Task: estimate the DD-PBE0 on HSE06 geometries result for an Y dopant on a Zr site next to a F dopant on an O site in baddeleyite (O2Zr) (charge -1, spin 1/2, on the O site with 3 Zr at a mean 2.09 Å, about C1 symmetry, nucleus: O with 4 Zr at 2.14 to 2.30 Å, 2.14 Å from the atom with the most spin).
Answer: a_iso(¹⁷O) 0.19 MHz, electron–nuclear dipolar coupling constant T for ¹⁷O (A∥ = A_iso + 2T) -6.51 MHz, ¹⁷O quadrupole coupling constant 0.34 MHz and net unpaired spin inside the atomic Voronoi polyhedron 0.076 electrons

Q: What does r2SCAN on HSE06 geometries give for a Zr dopant on a Ga site next to a Be dopant on a Ga site in β-Ga2O3 (No. 12) (charge +1, spin 1/2, on the Ga site with 4 O at a mean 1.84 Å and the Ga site with 6 O at a mean 2.00 Å, about C1 symmetry, nucleus: O with 1 Be at 1.61 Å and 2 Ga at 1.83 to 1.95 Å, 2.67 Å from the atom with the most spin) (remark: in a test radical the isotropic part was over 25% off the all-electron value)?
A: The a_iso(¹⁷O) is -4.65 MHz and the electron–nuclear dipolar coupling constant T for ¹⁷O (A∥ = A_iso + 2T) is -6.45 MHz.

Task: estimate the PBEsol on HSE06 geometries result for a Mg dopant on an Al site next to a Mg dopant on an Al site in alpha-Al2O3 (charge -1, spin 1/2, about C1 symmetry, nucleus: O with 3 Al at 1.84 to 1.92 Å and 1 Mg at 2.13 Å, 2.55 Å from the atom with the most spin).
Answer: a_iso(¹⁷O) -4.43 MHz, electron–nuclear dipolar coupling constant T for ¹⁷O (A∥ = A_iso + 2T) -10.0 MHz, ¹⁷O quadrupole coupling constant 3.21 MHz and net unpaired spin inside the atomic Voronoi polyhedron 0.060 electrons

Task: estimate the DD-PBE0 on HSE06 geometries result for an Y dopant on a Zr site next to a C dopant on an O site in ordered Hf0.5Zr0.5O2 (No. 7) (polar orthorhombic phase, Hf and Zr in alternate (001) planes, charge +2, spin 1/2, on the O site with 2 Hf and 2 Zr at a mean 2.19 Å, about C1 symmetry, nucleus: O with 1 C at 1.38 Å, 2 Zr at 2.16 to 2.50 Å and 1 Hf at 2.30 Å, 1.38 Å from the atom with the most spin).
Answer: a_iso(¹⁷O) -9.05 MHz, electron–nuclear dipolar coupling constant T for ¹⁷O (A∥ = A_iso + 2T) -16.0 MHz, ¹⁷O quadrupole coupling constant -6.59 MHz and net unpaired spin inside the atomic Voronoi polyhedron 0.094 electrons

Q: What does PBEsol on HSE06 geometries give for an Y dopant on a La site next to a Ge dopant on a La site in A-La2O3 (charge 0, spin 1/2, about Cs symmetry, nucleus: O with 1 Ge at 1.93 Å and 3 La at 2.51 to 2.53 Å, 1.93 Å from the atom with the most spin, mean of 2 alike) (remark: this charge is never the stable one)?
A: The a_iso(¹⁷O) is -90.5 MHz, the electron–nuclear dipolar coupling constant T for ¹⁷O (A∥ = A_iso + 2T) is -18.0 MHz, the ¹⁷O quadrupole coupling constant is -4.44 MHz and the net unpaired spin inside the atomic Voronoi polyhedron is 0.134 electrons.

Q: What does HSE06 give for a vanadium dopant on a Hf site in monoclinic HfO2 (charge -1, spin 1, about C1 symmetry, nucleus: O with 3 Hf at 2.12 to 2.18 Å and 1 V at 2.30 Å, 2.3 Å from the atom with the most spin)?
A: The a_iso(¹⁷O) is 1.47 MHz, the electron–nuclear dipolar coupling constant T for ¹⁷O (A∥ = A_iso + 2T) is 0.81 MHz, the ¹⁷O quadrupole coupling constant is -0.50 MHz, the η is 0.34, the net unpaired spin inside the atomic Voronoi polyhedron is 0.000 electrons and the integrated s spin density inside the atomic PAW sphere is -0.001 electrons.

Q: What does HSE06 give for interstitial O next to a Ge dopant on an Y site in cubic O3Y2 (No. 206) (charge +2, spin 1/2, on the Y site with 6 O at a mean 2.28 Å, about C1 symmetry, nucleus: O with 1 O at 1.44 Å and 3 Y at 2.25 to 2.39 Å, 3.45 Å from the atom with the most spin)?
A: The a_iso(¹⁷O) is -1.15 MHz, the electron–nuclear dipolar coupling constant T for ¹⁷O (A∥ = A_iso + 2T) is -3.91 MHz, the ¹⁷O quadrupole coupling constant is -18.8 MHz, the η is 0.03, the net unpaired spin inside the atomic Voronoi polyhedron is 0.015 electrons and the N_p↑ − N_p↓ in the atom's PAW sphere is 0.012 electrons.

Q: What does r2SCAN on HSE06 geometries give for Ga on Mg's site next to Ti on Mg's site in MgO (Fm-3m) (charge -1, spin 1, about C2v symmetry, nucleus: O with 4 Mg at 1.90 to 2.11 Å and 1 Ti at 2.16 Å, 2.16 Å from the atom with the most spin, mean of 2 alike) (remark: in a test radical the isotropic part was over 25% off the all-electron value)?
A: The a_iso(¹⁷O) is -0.45 MHz and the electron–nuclear dipolar coupling constant T for ¹⁷O (A∥ = A_iso + 2T) is -2.44 MHz.

Task: estimate the PBEsol on HSE06 geometries result for an Ir dopant on a Si site in quartz (O2Si) (No. 154) (charge -1, spin 1, about C2 symmetry, nucleus: O with 1 Si at 1.60 Å and 1 Ir at 1.95 Å, 1.95 Å from the atom with the most spin, mean of 2 alike).
Answer: a_iso(¹⁷O) -3.57 MHz, electron–nuclear dipolar coupling constant T for ¹⁷O (A∥ = A_iso + 2T) -11.2 MHz, ¹⁷O quadrupole coupling constant -4.84 MHz and net unpaired spin inside the atomic Voronoi polyhedron 0.138 electrons